1. hydroxylated α-Al$_2$O$_3$(0001) substrate with 5.1 × 10¹⁴ terminal and 5.1 × 10¹⁴ bridging OH groups per cm², C atom (in C9H17N2Zr; bonded to 3 H and N; one of 4 alike) of the adsorbed product of the step O-H* + ZrCp(NMe2)3 → O-Zr(C5H5)(NMe2)2* + HNMe2, coverage 0.73 per nm²: PBEsol ΔSCF on r²SCAN+rVV10 geometries (remark: its lab check passed, but had no case like this; the product may have lower forms) binding energy E$_b$ of the carbon 1s level with respect to the vacuum level of the surface without adsorbates (calibrated to one measured line) 291.58 eV
2. α-cristobalite SiO$_2$(101) with 4.9 Q³ silanols/nm², C atom (in C6H18N3O3Zr; bonded to 3 H and N; one of 5 alike) of the adsorbed product of the step O-Zr(NMe2)3* + O3 → O-Zr(NMe2)2(NMeCH2-OOOH)* (earlier: Zr(NMe2)4 binds at O-H and loses NMe2 as HNMe2), coverage 0.61 per nm²: r²SCAN ΔSCF on r²SCAN+rVV10 geometries (remark: its lab check passed, but had no case like this; the product may have lower forms) binding energy E$_b$ of the carbon 1s level with respect to the vacuum level of the surface without adsorbates (calibrated to one measured line) 290.87 eV
3. surface-hydroxylated m-HfO$_2$(-111) (2.3 OH_t and 2.3 OH_br per nm²), C atom (in C9H23HfN3; bonded to 3 H and C; one of 3 alike) of the adsorbed product of the step O-Hf(NEtMe)3* + O → O-Hf(NEtMe)2(NMeCHMe)* + OH (earlier: Hf(NEtMe)4 binds at O-H and loses NEtMe as HNEtMe), coverage 0.76 per nm²: PBEsol ΔSCF on r²SCAN+rVV10 geometries (remark: its lab check passed, but had no case like this; the product may have lower forms) binding energy E$_b$ of the carbon 1s level with respect to the vacuum level of the surface without adsorbates (calibrated to one measured line) 289.72 eV